DFT results

## MgO, nitrogen interstitial, lowest-energy state along the hop path
GGA-PBEsol results
remark: the supercell may bias an open shell's anisotropy; not checked against measurements
lowest principal value of the force dipole tensor at defect charge q = +1, Fermi level at the top of the valence band (positive when it dilates the crystal): 12.8 eV
middle principal elastic dipole moment at charge +1, Fermi level at VBM (sign convention: positive expands the crystal): 12.8 eV
largest principal value of the elastic dipole tensor in charge state +1 with the Fermi level at the VBM (positive for lattice expansion): 18.8 eV

## wurtzite AlN (space group P63mc), interstitial N, charge +1, spin 1, about Cs symmetry, nucleus: Al with 4 N at 1.86 to 1.90 Å, 4.43 Å from the atom with the most spin, mean of 2 alike
HSE results
remark: the isotropic part lacks core polarization
smallest-magnitude principal value of the ²⁷Al hyperfine tensor: 2.19 MHz
²⁷Al principal hyperfine constant A_ii (middle in magnitude): 2.27 MHz
largest-magnitude principal component of A(²⁷Al): 3.70 MHz

## the reaction CH3CHCH* → CH3CCH* + H* on Rh(111)
rev-vdW-DF2 results
remark: not checked against measurements
ΔE_rxn (species adsorbed separately): -0.45 eV

## amorphous form of InGaZnO4, O atom (bonded to 1 In, 1 Ga and 1 Zn; 3.21 Å from the defect) at interstitial H (charge +1; as a hydroxyl; nearest metals Zn at 2.4 Å, In at 2.7 Å, In at 2.9 Å, Zn at 2.9 Å and In at 2.9 Å)
LAK on r2SCAN geometries results
remark: such values missed their lab check; a learned potential made the glass; includes a lasting rearrangement of the glass
NQCC C_Q for ¹⁷O: 4.37 MHz

## O on an outer site of N in free-standing monolayer MoSi2N4
rev-vdW-DF2 results
remark: a shallow level, mostly set by the cell's size; depends on the cell's size; such values missed their lab check
ε(+1/0) − E_v: 1.43 eV
E_c − ε(+1/0): 0.33 eV
absolute (+1/0) transition level (vacuum level = 0): -4.15 eV

## N2H4* dissociation to NH2NH* + H* on NH/Ir(111) with 3.9 NH species/nm², surface cell area 1.03 nm²
harmonic transition-state theory on r2SCAN+rVV10//rev-vdW-DF2 results
remark: the same calculation in rev-vdW-DF2 missed its lab check on clean surfaces' barriers; the layer has a lower arrangement that the search missed; the search may have missed a lower arrangement of the layer
log10 of the forward rate coefficient in s⁻¹ at 200 °C: 6.6
log10 of the forward rate coefficient in s⁻¹ at 300 °C: 7.5
log10 of the forward rate coefficient in s⁻¹ at 400 °C: 8.2
log10(k_rev/s⁻¹) at 300 °C, per site at unit coverages: 7.3

## unsupported 6-cation-layer HfO2 (001) slab cleaved from the tetragonal P42/nmc phase, indexed using lattice constants 3.6 × 3.6 × 5.2 Å, double-sided O adsorption as peroxo species, +1 O per face per lateral cell of 25 Å²
one-shot HSE06 on r2SCAN+rVV10 orbitals and geometries results
remark: not checked against measurements; it may have no barrier to the lower form; only metastable; the k-mesh can miss a band edge
bulk-based electron affinity of the surface with the higher vacuum level: 2.66 eV
bulk-referenced electron affinity (lower-vacuum-level side): 2.55 eV

## wurtzite Ga0.75Sc0.25N with Y on 16.7% of the cation sites, stress-free, one quasi-random Ga28Sc12Y8N48 cell, uniform polarization reversal through the layered hexagonal structure
r2SCAN+rVV10 results
remark: not checked against measurements
ferroelectric switching barrier: 164.7 meV per formula unit
ΔE(reversed − initial), same dopant site occupancy: -3.3 meV per formula unit